DFT results

CH3C(O)2CHC(C)O/Mo(110) adsorption system; rev-vdW-DF2; net Bader charge of the adsorbate: -2.78 e; work function shift on adsorption at 1 adsorbate per 1.12 nm²: -0.31 eV; wavenumber of the stiffest harmonic adsorbate mode: 3048 cm^-1
NH2 on Rh(111) in the presence of preadsorbed acac (1.3 ligands/nm²), 1.57 nm² cell, acac: acetylacetonate; rev-vdW-DF2; net Bader charge of the adsorbate: -0.22 e; Δφ on adsorption: -0.19 eV; wavenumber of the stiffest harmonic adsorbate mode: 3412 cm^-1
SnBr4 adsorbed on the hydroxylated α-Al2O3 (0001) surface (15.3 bridging OH nm⁻²), molecular adsorption, coverage 0.73 nm⁻²; r²SCAN+rVV10 (remark: a bond of the surface opens); net Bader charge of the adsorbate: -0.09 e; change in vacuum level on adsorption: 1.20 eV
chd adsorbed on Ru(0001) precovered with 9.8 O per nm², 1.02 nm² cell, chd: 1,3-cyclohexadiene; rev-vdW-DF2 (remark: the layer rearranges into a higher form than its reference, and a lower one may exist); net Bader charge of the adsorbate: 0.00 e; Δφ on adsorption: -1.00 eV; wavenumber of the stiffest harmonic adsorbate mode: 3053 cm^-1
Ir(CH3C(O)CC(CH3)O)(CO)2 adsorbed on Ir(111) precovered with 5.6 CO per nm², lateral cell area: 1.61 nm²; rev-vdW-DF2; net Bader charge of the adsorbate: -0.10 e; Δφ on adsorption: -0.57 eV; wavenumber of the stiffest harmonic adsorbate mode: 3055 cm^-1
HI on clean TiN(100), molecular adsorption, coverage 0.86 nm⁻²; r²SCAN+rVV10 (remark: the program warned about an electronic state; at best metastable, as a reacted form is lower in r2SCAN+rVV10); net Bader charge of the adsorbate: -0.04 e; ΔΦ: -0.12 eV
Mo(CO)6 on an a-SiO2 surface with an OH density of 4.1 nm⁻², molecular adsorption, coverage 0.69 nm⁻²; r²SCAN+rVV10 (remark: one small patch, and a learned potential made the glass; the surface is metastable, as it has a lower form); net Bader charge of the adsorbate: 0.00 e; change in vacuum level on adsorption: 0.09 eV
Al/Ir-terminated IrAl(110) with adsorbed Al(C2H5); rev-vdW-DF2; net Bader charge of the adsorbate: 1.24 e; work function shift on adsorption at 1 adsorbate per 1.02 nm²: -0.41 eV; wavenumber of the stiffest harmonic adsorbate mode: 2995 cm^-1
WCl5 adsorbed on bare anatase TiO2(101), coverage 0.86 per nm², intact; r²SCAN+rVV10; net Bader charge of the adsorbate: -0.21 e; change in vacuum level on adsorption: 0.62 eV; absolute Hirshfeld spin moment of the adsorbate: 1.00 Bohr magnetons
O2 adsorbed on bare β-Ga2O3(010), coverage 0.73 per nm², intact; r²SCAN+rVV10 (remark: the program warned about an electronic state; the gap nearly closes, so it's sensitive to the cell and method; the surface is metastable, as it has a lower form); net Bader charge of the adsorbate: -0.67 e; change in vacuum level on adsorption: 0.34 eV; absolute Hirshfeld spin moment of the adsorbate: 0.96 Bohr magnetons
HfCp2Cl2 adsorbed on W(110), with half a layer of O in threefold hollows (2×1), coverage 0.88 per nm², intact; r²SCAN+rVV10; net Bader charge of the adsorbate: 0.14 e; ΔΦ: -1.71 eV